Ge–N bond scission in GeF3-NH2 (oxidized Ge nitride surface cluster) by aqueous H2O2 with retention of the O–O bond (microsolvated by 3 extra waters, 1 mol/L etchant, associative route) was studied in r²SCAN-D4/SMD//B3LYP-D4 (remark: this method missed its lab check; in ωB97M-V/SMD it lies below a neighboring minimum, so is no barrier from that side), where its free energy of the H-transfer transition state TS3 relative to the isolated reactants at 25 °C equals -22.5 kJ/mol.